DFT results

## reduced-density amorphous InGaZnO4 (ρ = 5.24 g cm⁻³), Zn atom (bonded to 3 O; 3.35 Å from the defect) at interstitial H (charge +1; as a hydroxyl; nearest metals In at 2.6 Å, Zn at 2.7 Å, Zn at 2.7 Å, Zn at 2.7 Å and Ga at 3.3 Å)
LAK on r2SCAN geometries results
remark: such values missed their lab check; a learned potential made the glass
C_Q (e²qQ/h) of ⁶⁷Zn: 53.3 MHz

## amorphous In2O3, O atom (neighbours In at 2.12 Å (which has 5 O), In at 2.15 Å (5 O), In at 2.15 Å (4 O), In at 2.52 Å (6 O); 2.73 Å from the defect) at an O vacancy (charge +1; the missing O was bonded to 3 In; nearest metals In at 1.9 Å, In at 2.0 Å, In at 2.9 Å, In at 3.6 Å and In at 3.7 Å)
LAK on r2SCAN geometries results
remark: not checked against measurements; a learned potential made the glass; it may ionize in a larger cell; this form is never the stable one in HSE06
A_iso(¹⁷O): -62.4 MHz
¹⁷O hyperfine principal value (smallest in magnitude): -54.2 MHz
principal ¹⁷O HFCC (middle in magnitude): -54.5 MHz
principal ¹⁷O hyperfine coupling constant of largest magnitude: -78.4 MHz